Calculations on ZrHf5N6 (#187) (P = 8 GPa) with AM05 yield a volume of 11.2 Å³/atom.

Calculations on a two-dimensional crystal of ordered In0.5Ga0.5Se with GGA-PBE yield an avg. NN distance rNN of 2.594 Å, a distance between the outermost atomic planes of 5.128 Å, a unit-cell edge length a of 3.944 Å and a Se-site bond length averaged over the 3 nearest neighbours of 2.594 Å.

Calculations on Pb2Ga2ZrLa (#38) with GGA-PBE yield a mass per unit volume of 8.396 g/cm3, an avg. NN distance rNN of 2.942 Å, a unit-cell edge length a of 4.291 Å, a cell parameter along the b axis of 4.404 Å, a unit-cell edge length c of 16.41 Å and a La-site bond length averaged over the 12 nearest neighbours of 3.447 Å.

Calculations on BiKO2 (#166) with GGA-PBEsol yield an electron effective mass of 0.34 m0.